First-principles data

Task: estimate the r2SCAN result for NiPdPtCu (space group P4mm).
Answer: imaginary dielectric function ε2 (interband only) at 3 eV 12 and imaginary dielectric function ε2 (interband only) at 5 eV 5.2

Q: What does r²SCAN+U give for MgCrTi(PO4)3 (space group R3c, #161)?
A: The me* is 37.00 m0.

Task: estimate the r²SCAN + SOC result for CrTa2F12 (space group P-1, #2).
Answer: magnetic anisotropy energy density 0.46 MJ/m³, magnetic anisotropy energy (MAE) 0.58 meV per magnetic atom, μ₀H_K 5.0 T, κ (magnetic hardness) 3.31, upper bound on (BH)_max 10 kJ/m³ and spin magnetization 0.23 T

Task: estimate the r2SCAN result for Pd12Sn3Sb (space group P4/mmm).
Answer: Pd 4d projected DOS at the Fermi level (states/eV per Pd atom) 0.14, Sn 5s projected DOS at the Fermi level (states/eV per Sn atom) 0.013, Sn 5p projected DOS at the Fermi level (states/eV per Sn atom) 0.18, Sb 5s projected DOS at the Fermi level (states/eV per Sb atom) 0.027 and Sb 5p projected DOS at the Fermi level (states/eV per Sb atom) 0.48

Q: What does r²SCAN+rVV10 give for RbNa2TlBr6 (space group R3, #146)?
A: The n-type DOS effective mass is 1.0 m0, the Nc at 300 K is 2.6e+19 cm⁻³, the energy difference between the first and second conduction bands is 3.71 eV, the hole effective mass is 6.7 m0, the hole density-of-states effective mass is 16 m0 and the effective valence band density of states (300 K) is 1.6e+21 cm⁻³.

Task: estimate the r²SCAN+rVV10 result for K2CdTe2 (space group Ibam, #72).
Answer: hole eff. mass (b direction) 1.5 m0, a-axis hole mass mh,a 1.5 m0 and effective mass of holes in the c direction 2.1 m0

Q: What does r2SCAN give for KCu7S4 (space group P1)?
A: The heat of formation is -0.38 eV per atom.

Q: What does r²SCAN+rVV10 give for Ba2Sc2Ge2O (space group I4/mmm, #139)?
A: The imaginary dielectric function ε2 (interband only) at 3 eV is 9.9 and the imaginary dielectric function ε2 (interband only) at 5 eV is 6.7.

Q: What does r2SCAN give for V4ZnInC2 (space group P-6m2, #187)?
A: The real part ε1 of the complex permittivity for 633 nm light is 8.7 and the imaginary part of the dielectric function at 633 nm is 26.

Task: estimate the r2SCAN result for Ca2NiPt3Ge4 (space group P-4m2, #115).
Answer: ρλ along the worst axis 69.5 ×10⁻¹⁶ Ω m²

Task: estimate the r²SCAN+rVV10 result for C14H14CdN4O4 (space group Iba2, #45).
Answer: me* 7.00 m0

Task: estimate the r²SCAN+U result for CaFe2O2(PO4)2 (space group Fddd, #70).
Answer: heat of formation -2.19 eV per atom